Calculated properties

According to PBEsol+DMFT, ZrCo4P2 in P42/mnm has a largest paramagnetic-state d-shell local moment at long times of 0.246 μB, a max. instantaneous d moment of 1.415 μB and a quasiparticle mass enhancement of 1.419. At the r2SCAN level, a (001) film of IrRh2 (around 11 angstroms thick, outermost iridium swapped out for copper) shows a DOS near EF (about ±0.2 eV) of 1.294 states/eV per atom. According to HSE06, a neutral Zn vacancy in a sheet of ZnBr2 (36-atom cell) has a calculated maximum bandgap in the neighbourhood of the Fermi energy of 2.183 eV and a calculated ε(lowest unoccupied) − ε(highest occupied) of 1.973 eV. At the r2SCAN level, a (11-20)-oriented surface of rhombohedral MgCu2Se2 in R-3m (thickness t = 7.8 Å) shows an E_surf of 0.48 J/m². According to HSEsol, ScNi4Au in F-43m has a DOS near EF (about ±0.4 eV) of 0.515 states/eV per atom. At the HSE06+D3(BJ) level, monoclinic TaSn3S4Se4 in Pm shows a DOS near EF (about ±0.4 eV) of 0.197 states/eV per atom. According to HSEsol, the (100) surface of Cs3H2F in I4/mmm (8.7 Å film) has an ionization potential of 3.44 eV. According to PBEsol, a neutral Hf-on-Zn antisite in HfNi2ZnAl4 in I4/mmm (32-atom cell, from the pure elements) has a defect formation energy of 0.41 eV. According to HSE06, a (0 0 1)-oriented surface of tetragonal Pb8Te in I4/mmm (thickness t = 10.0 Å) has a work function φ of 3.84 eV. According to HSE12s+SOC, rhombohedral RuPt2Al4 in R-3m has a calculated energy gap of 0.00 eV. According to r2SCAN, Sc2PtPd in P4/mmm has a cell parameter a of 4.646 Å and a unit cell dimension c of 3.289 Å. According to vdW-DF2, a sheet of monoclinic ordered InSe0.75S0.25 in P2/m (thickness 1 layer) has a conduction-band effective mass of 0.18 m_0. At the TM level, a sheet of HfSn2S3Se3 (remark: doubtful) shows an ionization potential of 6.11 eV. According to PBEsol, a (0 1 0)-oriented surface of orthorhombic Au4Al in Cmmm (thickness t = 14.6 Å) has a DOS near EF (about ±0.2 eV) of 0.354 states/eV per atom. According to EAM (force field), tetragonal FeCo2Ni2 in I4mm has a V/N of 11.1 Å³ per atom. At the HSE06 level, P substituting for N (4-fold site) in SrHf2N3 in C2/m (1 in 15) (remark: doubtful: it includes the strain energy of another functional's geometry) shows a substitutional energy of 2.52 eV.